crystal; symmetry; system; theory; remark; result
gaseous Hf(OMe)4; -; name: tetramethoxohafnium; binary-encounter-Bethe (BEB) theory on Hartree-Fock orbitals with an ωB97M-V threshold; "not checked against measurements; Hartree-Fock's electronic state may differ from DFT's"; "total electron-impact ionization cross section at 70 eV 21.3 Å²; total electron-impact ionization cross section at 100 eV 21.3 Å²; total electron-impact ionization cross section at 200 eV 17.7 Å²; total electron-impact ionization cross section at 500 eV 10.7 Å²; total electron-impact ionization cross section at 1000 eV 6.59 Å²"
inward diffusion of N at the Al-terminated γ-TiAl(110) surface; -; indices of the four-atom cell, 1.5 N atoms/nm², from its most stable site on the surface to that up to 2.15 Å deep; rev-vdW-DF2; not checked against measurements; rate prefactor (300 °C) 7e+12 s⁻¹
dimerized Si(100) (2×1) with a monolayer of H, one on each dimer atom; -; "Mo atom (in C10H24MoN3; bonded to 3 N, and to Si of the surface) of the adsorbed product of the step Si-H* + Mo(NtBu)2(NMe2)2 → Si-Mo(NtBu)2(NMe2)* + HNMe2, adsorbate coverage of 0.85 per nm²"; r2SCAN ΔSCF on r2SCAN+rVV10 geometries; "its lab check passed, but had no case like this; its calibration, in a metal, may not carry over; the product may have lower forms; less sure for a transition metal in a compound"; core-level Mo 3d5/2 binding energy (from the vacuum level of the adsorbate-free surface, calibrated to one measured line) 234.51 eV
low quartz (silicon(IV) oxide); -; P-vacancy pair (P_Si–V_Si), charge -3, atom: O with 1 P at 1.46 Å, 1.5 Å from the defect; DFT-r2SCAN; -; "Bader charge of O (ground state) -1.45 e; change in the Bader charge of O (from the perfect crystal) 0.17 e"
gas-phase protolysis NiCp2 + HCl → NiCpCl + CpH; -; -; r2SCAN-D4//ωB97X-D3(BJ); "the same calculation in ωB97M-V missed its lab check on activation energies; part of the path wasn't followed, so the barrier may be higher"; activation enthalpy at 298 K (from separated reactants, triplet path) 31.9 kJ/mol
reaction 3 RhCl(PF3)2(g) + 11 SiH2I2(g) → Rh3Si4(s) + 11/2 SiI4(g) + 6 PF3(g) + 3/2 SiCl2(g) + 11 H2(g); -; -; rev-vdW-DF2; this method missed its lab check, putting depositions too far uphill; "electronic reaction energy -6.26 eV; reaction free energy with each gas at 1 bar (200 °C) -11.85 eV; reaction free energy with each gas at 1 bar (300 °C) -12.86 eV; reaction free energy with each gas at 1 bar (400 °C) -13.88 eV"
CHCHCHC(ads) → CCHCHC(ads) + H(ads) on the Ru(101̄1) surface; -; -; RPBE//rev-vdW-DF2; not checked against measurements; reaction energy (each species adsorbed separately) -0.38 eV
aqueous conversion of [Sc(OH)(H2O)5]²⁺ (octahedral, singlet) to [Sc(OH)(H2O)7]²⁺ (dodecahedral, singlet); -; reaction balanced with liquid water; PBE0-D3(BJ)/SMD//B3LYP-D4 with no outer waters; not checked against measurements; standard Gibbs energy change at 25 °C 37.9 kJ/mol
splitting of surface-bound MoO₂(NH₂) into surface-bound MoO₂(NH) and one hydrogen adatom on the (001) face of beta-Mo₂N terminated by molybdenum and nitrogen; -; -; harmonic transition-state theory on optB88-vdW//rev-vdW-DF2; the same calculation in rev-vdW-DF2 missed its lab check on barriers; "log10 of the forward rate constant in s⁻¹ (200 °C) 1.1; log10 of the forward rate constant in s⁻¹ (300 °C) 3.2; log10 of the forward rate constant in s⁻¹ (400 °C) 4.8; log10 of the backward rate constant in s⁻¹ (300 °C, per site at unit coverages) 2.8"
GaN(0001) with an overlayer of Al₂SiO₅; -; "O atom (bonded to 3 Al at 1.74 to 1.94 Å; 1.3 Å into the amorphous Al2SiO5 from the interface at the N face (000-1) of GaN) in a stack"; PBEsol ΔSCF on HSE06 geometries; "atoms' shifts narrowly missed their lab check; one small model of the interface"; "core-level O 1s binding-energy shift (relative to the mean line inside the amorphous Al2SiO5) -0.11 eV; initial-state part of the O 1s shift (relative to the mean line inside the amorphous Al2SiO5) 0.25 eV; final-state (screening) part of the O 1s shift (relative to the mean line inside the amorphous Al2SiO5) -0.36 eV"
Hf₀.₅Zr₀.₅O₂ (Pbcn, SG 60) with lutetium at 6.25% of cation sites, charge neutrality being kept by oxygen vacancies at 1.56% of oxygen sites; -; zero stress, one Hf₁₅Zr₁₅Lu₂O₆₃ special quasirandom structure (SQS); r2SCAN+rVV10; -; "mean Bader charge of Lu 2.21 e; mean Bader charge of Hf 2.73 e; mean Bader charge of Zr 2.69 e; mean Bader charge of O -1.36 e"
missing O atom with H added, near the boundary of amorphous SiO₂ on amorphous InGaZnO₄ (model 2); -; 0.5 Å deep in a-InGaZnO₄, measured from interface 2; HISS; "one site in one model; the defect moves or rebonds away from this site; a lower structure may be missing; the passivant doesn't stay bonded at the defect; includes a wider rearrangement of the stack; not checked against measurements"; passivation reaction energy (negative if exothermic) exchanging atoms with H2 molecules (Fermi level at mid-gap of amorphous InGaZnO4) -1.48 eV
reaction WH(Cp)* → W(Cp)* + H* on W(110); -; -; optB88-vdW//rev-vdW-DF2; the same calculation in rev-vdW-DF2 missed its lab check; activation barrier from the adsorbed reactant 0.51 eV
amorphous In-Ga-Zn oxide (In:Ga:Zn = 1:1:2); -; O atom (bonded to 1 Ga and 3 Zn at 1.89 to 2.07 Å), defect-free, quenched sample 1; r2SCAN with semicore states; "such values missed their lab check; a learned potential made the glass"; quadrupole coupling C_Q of ¹⁷O -3.09 MHz
F⁻ formation from gaseous InF₂(OH) by electron-induced ion-pair dissociation, leaving InF(OH)⁺; -; -; CCSD(T)//ωB97X-D3(BJ); not checked against measurements; thermochemical threshold energy at 0 K 9.52 eV
gas-phase dissociative ionization e⁻ + ZnH(hmds) → Zn(hmds) + H⁺ + 2 e⁻; -; hmds: bis(trimethylsilyl)amido; B2GP-PLYP-D3(BJ)//ωB97X-D3(BJ); not checked against measurements; thermochemical threshold energy at 0 K 16.98 eV
gas-phase dissociative electron attachment e⁻ + ZnH(tBu) → Zn(tBu)⁻ + H; -; -; CCSD(T)//ωB97X-D3(BJ); not checked against measurements; thermochemical threshold energy at 0 K 2.30 eV
low-density amorphous InGaZnO₄ (4.75 g/cm³); -; O atom (bonded to 2 In and 2 Zn at 2.01 to 2.18 Å), defect-free, melt-quenched sample 8; DFT-r2SCAN; "such values missed their lab check; a learned potential made the glass"; "quadrupole coupling C_Q of ¹⁷O 2.40 MHz; field-gradient asymmetry η 0.65"
niobium monoarsenide (NbAs); I4₁md, no. 109; free-standing 0.44 nm diameter [100] nanowire, periodic NbAs₂ cell of 3 atoms, current parallel to the wire, at 300 K; RPBE on rescaled r2SCAN geometries; "not checked against measurements; very sensitive to the Fermi level"; "ballistic conductance (Fermi level shifted by -0.2 eV) 2.41 G₀; ballistic conductance (Fermi level shifted by -0.1 eV) 1.89 G₀; ballistic conductance (Fermi level shifted by +0.1 eV) 0.573 G₀; ballistic conductance (Fermi level shifted by +0.2 eV) 0.907 G₀"
reaction Rh(cod)* + O* → Rh(cyclo[CH2CH2CHCHCH2CHCHCH])* + OH* on Rh(211); -; cod: 1,5-cyclooctadiene; optB88-vdW//rev-vdW-DF2; this method puts whole depositions too far uphill; reaction energy (each species adsorbed separately) -0.24 eV
gaseous InCpCl2; -; name: dichloro(cyclopentadienyl)indium; PBE0-D3(BJ)//ωB97X-D3(BJ); not checked against measurements; "vertical ionization energy 9.04 eV; adiabatic ionization energy (the cation is rearranged) 8.35 eV; vertical electron affinity 0.56 eV; adiabatic electron affinity (the anion is rearranged) 1.98 eV; anion vertical detachment energy (the anion is rearranged) 3.24 eV"
amorphous In-Ga-Zn oxide (In:Ga:Zn = 4:1:1); -; "In atom (bonded to 5 O and 1 H; to 5 O without the defect; 2.07 Å from the defect) at interstitial H (charge -1; as H on metal; nearest metals Zn at 1.7 Å, In at 2.1 Å, Ga at 2.2 Å, In at 3.2 Å and In at 3.7 Å)"; HSE06 on r2SCAN geometries; "such values missed their lab check, which had only other elements; a learned potential made the glass; usually not the lowest form at this charge; includes a lasting rearrangement of the glass"; quadrupole coupling C_Q of ¹¹⁵In -456 MHz
the aqueous equilibrium [Ru(H2O)6]³⁺ + C5H5N ⇌ [Ru(C5H5N)(H2O)5]³⁺ + H2O; -; ligand, in any protonation state: pyridine; ωB97M-V/SMD//B3LYP-D4 with 12 explicit outer waters; "this method missed its lab check; the method's mean absolute error on like measurements is 1.8 log units"; "log10 of the binding constant at 25 °C 8.9; standard Gibbs energy of reaction at 25 °C -51.0 kJ/mol"
gaseous In2I6 in the saturated vapor over solid In2I6; -; molecular solid in P21/c, primitive cell of 2 formula units, assumed to pack like the corresponding gallium compound; PBE0-D4//rev-vdW-DF2; "the same calculation in rev-vdW-DF2 missed its lab check on differences between like compounds; melting and decomposition are ignored; the real compound may be bridged, and far less volatile"; mole fraction (at the temperature where the vapor pressure is 1 Torr) 0.36
TiSi₂(001) (Strukturbericht C54, clean surface); -; "C atom (in C2H6AlCl; bonded to 3 H and Al, and to Ti of the surface; one of 2 alike) of reacted AlMe2Cl (inserted into a surface bond), adsorbate coverage of 0.64 per nm²"; PBEsol ΔSCF on r2SCAN+rVV10 geometries; "not checked against measurements; the thin slab distorts; the surface is metastable, as it has a lower form; other products may be lower"; core-level C 1s binding-energy shift (relative to C bonded to 3 H and Al in gaseous AlMe2Cl, after adding the adsorbate-free surface's work function) -2.08 eV
Si–O scission (cluster: Si(CH₃)₂(OH)-OSiH₃, model for: low-k OSG, etchant: H₃PO₄, solvent: water); -; 1 M etchant, +3 explicit H2O, direct reaction, no adduct formed; LC-ωPBE-D3(BJ)/SMD//B3LYP-D4; "this method missed its lab check; the change with temperature is unreliable"; "log10 of the Eyring rate per bond in s⁻¹ (80 °C, 1 mol/L of etchant) -3.0; log10 of the Eyring rate per bond in s⁻¹ (160 °C, 1 mol/L of etchant) -2.1"
rhodium monoarsenide (RhAs); Pnma, no. 62; DFT-r2SCAN optimised structure, b0 < a0 < c0; DFT-r2SCAN; -; "product ρλ of resistivity and mean free path (constant mean free path, along a) 30.1 ×10⁻¹⁶ Ω m²; product ρλ of resistivity and mean free path (constant mean free path, along b) 19.9 ×10⁻¹⁶ Ω m²; product ρλ of resistivity and mean free path (constant mean free path, along c) 15.9 ×10⁻¹⁶ Ω m²; product ρλ of resistivity and mean free path (constant mean free path, from the conductivity's mean over directions) 20.5 ×10⁻¹⁶ Ω m²"
MeSO3H adsorbed on amorphous Al2O3 with 7.2 OH per nm²; -; coverage 0.90 per nm², intact; r2SCAN+rVV10; "one small patch, and a learned potential made the glass; the surface is metastable, as it has a lower form; at best metastable, as a reacted form is lower in r2SCAN+rVV10"; "net Bader charge on the adsorbate -0.10 e; vacuum level shift on adsorption -0.01 eV"
gas-phase dissociative electron attachment e⁻ + GaMe2(iPr) → GaMe(iPr) + CH3⁻; -; -; CCSD(T)//ωB97X-D3(BJ); not checked against measurements; thermochemical threshold energy at 0 K 3.18 eV
oxygen-doped wurtzite Al₀.₆₇Sc₀.₃₃N (12.5% of the anion sites) with 4.17% compensating cation vacancies; -; zero stress, single Al₃₀Sc₁₆N₄₂O₆ SQS, lowest-energy unconstrained switching path found, 48 f.u. reversed; DFT (LDA); not checked against measurements; switching barrier 64.5 meV per formula unit
copper (Cu); Fm3̄m, no. 225; interstitial H at the extrinsic stacking fault on (111); PBEsol on r2SCAN geometries; not checked against measurements; segregation energy (on the lowest site in the fault, negative if bound) -0.036 eV
amorphous In-Ga mixed oxide with a molar In-to-Ga ratio of 1:1; -; O atom (bonded to 1 In and 2 Ga at 1.81 to 2.21 Å), defect-free, melt-quenched sample 4; HSE06 on r2SCAN geometries; "such values missed their lab check; a learned potential made the glass"; quadrupole coupling C_Q of ¹⁷O 5.13 MHz